Simulation summary

r2SCAN run on In2O3: In2O3 with 4 O added, in charge state −2, structure 76ef74 finished: energy from the start = -0.58 eV
HSE (33% exact exchange) defect energies in mass action run on CdTe doped with copper (10^19.5 cm⁻³) and sulfur (10^19 cm⁻³) at a growth temperature of 800 °C and an anion share of 1 (remark: in holes, at the solubility limit) finished: log10 of the doping limit per cm³ = 19.43
r2SCAN run on PaTe (space group R-3m) finished: magnetic moment = 0.00 μB per atom
HSE06 run on F at a three-coordinated site next to Ti in the polar phase of HfO2 (Δμ(O) = −4.5 eV) finished: depth of the first electron = 2.86 eV, relaxation energy of the first electron = 1.00 eV, binding energy = 0.0881 eV